Calculated properties

HSE06 hybrid DFT run on strontium pyrotantalate (Cmcm, orthorhombic), Sr 3d5/2 finished: core-level binding energy referenced to the VBM = 129.55 eV